crystal & symmetry & theory & result \\
\hline
magnesium hafnium nitride (MgHfN$_{2}$) & I4$_{1}$/amd & DFT (r2SCAN) & conduction-band effective mass 0.28 m0 \\
La$_{3}$Y intermetallic & Pm$\bar{3}$m & r2SCAN+rVV10 & enthalpy of formation 0.03 eV/atom \\